Si dangling bond (backed by two Si and one O) with added O near the interface of HfO2/SiO2 on Si(001), interface 1 (SiO2 on the upper Si(001) face), 0.6 Å into the Si by DFT-HSE06 (remark: one site in one model; the site was built around H, so may be tight; a lower structure may be missing; not checked against measurements) => oxygen binding energy (positive when bound, relative to the free atom) for a charge-conserving reaction at q = 0 5.20 eV
Ga dangling bond with three N back-bonds plus an added O atom near the interface between SiO2 and the polar faces of Al0.25Ga0.75N, 0.6 Å deep in Al0.25Ga0.75N, measured from interface 1, its cation face (0001) adjoining SiO2 by HISS (remark: one site in one model; the site was built around H, so may be tight; a lower structure may be missing; the passivant doesn't stay bonded at the defect; the defect moves or rebonds away from this site; not checked against measurements) => oxygen binding energy (positive when bound, relative to the free atom) for a charge-conserving reaction at q = +1 2.55 eV, E_bind(O) (relative to the isolated atom, εF at the VBM of Al0.25Ga0.75N, positive if exothermic) 2.55 eV